| crystal | system | theory | shortest distance from the molecule's Cl to the surface's Ru [Å] | shortest distance from the molecule's Hf to an inhibitor's O [Å] | height of the precursor's Hf above the undisturbed layer's top heavy atom [Å] | net Bader charge of the adsorbed molecule [e] |
|---|---|---|---|---|---|---|
| Ru (0001), bare | trichloro(cyclopentadienyl)hafnium adsorbed on a full inhibitor layer of acetylacetone (enol) (bound by Hacac → C5H7O2* + ½ H2; 2.5 per nm²), less one molecule per cell,, 1.57 nm² of surface per supercell | r2SCAN+rVV10 | 2.42 | 2.05 | 0.1 | -0.02 |